Calculated properties

Compound, Theory, Remark, Result
Ti(C2H5)F3* → TiF3* + C2H5* on Al-terminated Al3Ti(110), rev-vdW-DF2, this method missed its lab check, "E_TS − E_IS, with the adsorbed reactant as initial state 0.98 eV"
reaction Pt(MeCp)(CH3)3* → Pt(cyclo[C(CH2)CHCHCHCH])(CH3)3* + H* on Si-terminated PtSi(011) (axes b < a < c), rev-vdW-DF2, this method missed its lab check, "E_TS − E_IS, with the adsorbed reactant as initial state 0.85 eV; TS energy vs. gas-phase reactant -0.16 eV"
"surface reaction CH2NH_ads → CHNH_ads + H_ads on RhAl(110), Al/Rh termination", r²SCAN+rVV10//rev-vdW-DF2, the same calculation in rev-vdW-DF2 missed its lab check, "E_TS − E_IS, with the adsorbed reactant as initial state 0.22 eV; TS energy vs. gas-phase reactant -1.31 eV"
splitting of chemisorbed CH3CH(CH3)NCCH3 into adsorbed CH3C(CH3)NCCH3 and a hydrogen adatom on Al-terminated θ-CuAl2(001), RPBE//rev-vdW-DF2, -, "E_TS − E_IS, with the adsorbed reactant as initial state 0.93 eV"
CH2CH2CCCHCHC* dissociation to CHCH2CCCHCHC* + H* at the (211) surface of iridium, optB88-vdW//rev-vdW-DF2, the same calculation in rev-vdW-DF2 missed its lab check, "E_TS − E_IS, with the adsorbed reactant as initial state 0.46 eV"
CCHCHCHCCH2CH2CO* dissociation to CCHCHCHCCHCH2CO* + H* at the (111) surface of rhodium, r²SCAN+rVV10//rev-vdW-DF2, the same calculation in rev-vdW-DF2 missed its lab check; the slab's lower magnetic state isn't used, "E_TS − E_IS, with the adsorbed reactant as initial state 0.64 eV"
reaction NiCp2* → Ni(cyclo[CCHCHCHCH])(Cp)* + H* on Ni/Si-terminated NiSi(111), r²SCAN+rVV10//rev-vdW-DF2, the same calculation in rev-vdW-DF2 missed its lab check, "E_TS − E_IS, with the adsorbed reactant as initial state 0.92 eV; TS energy vs. gas-phase reactant -0.85 eV"
dissociation of adsorbed HCN into adsorbed CN and an adsorbed H atom on Si-terminated MnP-type RhSi(011) (axes b < a < c), r²SCAN+rVV10//rev-vdW-DF2, the same calculation in rev-vdW-DF2 missed its lab check, "E_TS − E_IS, with the adsorbed reactant as initial state 1.08 eV; TS energy vs. gas-phase reactant -0.10 eV"